1. W$_3$Mo$_5$ [P4mm], neutral hydrogen at an interstitial site, cell size N$_{atoms}$ = 32: optPBE-vdW electronic DOS in a window of about ±0.4 eV centered on the Fermi energy 0.638 states/eV per atom
2. LuAlSi [Cmcm]: r2SCAN+SOC electronic DOS in a window of about ±0.4 eV centered on the Fermi energy 0.272 states/eV per atom
3. Ge8SiC [Imm2], Al substituting for Si, 1 in 5: r2SCAN+rVV10 electronic DOS in a window of about ±0.4 eV centered on the Fermi energy 0.098 states/eV per atom
4. TiRhP [P31m], selenium-on-phosphorus substitution (next to 6 Rh and 3 Ti), 1/9 substitution: OFR2 electronic DOS in a window of about ±0.4 eV centered on the Fermi energy 0.620 states/eV per atom
5. 1T-PtTe$_2$: sX-LDA electronic DOS in a window of about ±0.4 eV centered on the Fermi energy 0.339 states/eV per atom
6. CoPtNi$_2$Al$_4$ [I4/mmm], tin-on-aluminum substitution, 1/16 substitution: vdW-DF-C09 electronic DOS in a window of about ±0.4 eV centered on the Fermi energy 0.548 states/eV per atom, spin polarization ratio near the Fermi energy -6.11 %, total magnetic moment per cell 1.454 Bohr magnetons, largest atomic spin magnetic moment 0.342 Bohr magnetons
7. La$_4$GeAsS$_2$ [P2/m], neutral germanium antisite on the sulfur site (site 1 of 2), cell size N$_{atoms}$ = 32: r2SCAN meta-GGA electronic DOS in a window of about ±0.4 eV centered on the Fermi energy 0.233 states/eV per atom
8. ScZrP$_2$ [R$\bar{3}$m]: mBEEF electronic DOS in a window of about ±0.4 eV centered on the Fermi energy 0.342 states/eV per atom
9. Hf6NO [R-3]: rev-vdW-DF2 electronic DOS in a window of about ±0.4 eV centered on the Fermi energy 0.502 states/eV per atom
10. PdCu$_3$N [Pm$\bar{3}$m], platinum-on-palladium substitution, 1/8 substitution: DFT-LDA electronic DOS in a window of about ±0.4 eV centered on the Fermi energy 0.144 states/eV per atom
11. Ti$_2$Sn [P6$_3$/mmc], bismuth-on-titanium substitution (11-fold site), 1/24 substitution: DFT (PBEsol) electronic DOS in a window of about ±0.4 eV centered on the Fermi energy 0.951 states/eV per atom
12. TiCuAl [Imma], indium-on-aluminum substitution, 1/12 substitution: r2SCAN meta-GGA electronic DOS in a window of about ±0.4 eV centered on the Fermi energy 0.509 states/eV per atom, spin polarization ratio near the Fermi energy -0.26 %, total magnetic moment per cell 15.86 Bohr magnetons, largest atomic spin magnetic moment 1.089 Bohr magnetons
13. LaYRu$_4$ [F$\bar{4}$3m], neutral ruthenium vacancy, cell size N$_{atoms}$ = 24: rev-vdW-DF2 electronic DOS in a window of about ±0.4 eV centered on the Fermi energy 1.257 states/eV per atom
14. FePb [P6/mmm]: r2SCAN meta-GGA electronic DOS in a window of about ±0.4 eV centered on the Fermi energy 0.538 states/eV per atom, spin polarization ratio near the Fermi energy -22.26 %, largest atomic spin magnetic moment 2.659 Bohr magnetons
15. Sr$_2$Ca$_6$Ir [Fm$\bar{3}$m], platinum-on-iridium substitution, 1/4 substitution: DFT (PBEsol) electronic DOS in a window of about ±0.4 eV centered on the Fermi energy 0.898 states/eV per atom
16. Mg6ZnIn2 [P-62m]: HSE06 hybrid DFT electronic DOS in a window of about ±0.4 eV centered on the Fermi energy 0.343 states/eV per atom